Simulation summary

crystal, space group, system, method, remark, result
SrAgO₂, No. 65, -, revTPSS, -, density of states within about 0.2 eV of the Fermi energy 0.177 states/eV per atom
TiNi₅, No. 65, -, TM, -, density of states within about 0.2 eV of the Fermi energy 1.064 states/eV per atom
VPt7, Fm-3m, at 8 GPa, r2SCAN, -, density of states within about 0.2 eV of the Fermi energy 1.256 states/eV per atom; spin polarization near EF 28.80 %; maximum atom-resolved spin moment 1.923 Bohr magnetons
Ru₂NiSi₂, No. 107, -, revTPSS, "doubtful: the average over energy may be far from the value at the Fermi level itself, and can even change the other way", density of states within about 0.2 eV of the Fermi energy 0.783 states/eV per atom
Ti₂MoRuN₄, No. 187, -, WC, -, density of states within about 0.2 eV of the Fermi energy 0.541 states/eV per atom
HfNbF6, Fm-3m, -, r2SCAN, -, density of states within about 0.2 eV of the Fermi energy 1.345 states/eV per atom
BaCaTaNbO₆, No. 216, +3% uniaxial strain along [001], HSE06, -, density of states within about 0.2 eV of the Fermi energy 0.226 states/eV per atom; elastic strain energy 10.43 meV per atom; applied uniaxial stress (σ > 0 for tension) 8.188 GPa
A15 Nb₃Si, -, -2.4% biaxial strain in the (111) plane, PBEsol, -, density of states within about 0.2 eV of the Fermi energy 1.216 states/eV per atom; elastic strain energy 19.09 meV per atom; average in-plane stress (tensile positive) -8.176 GPa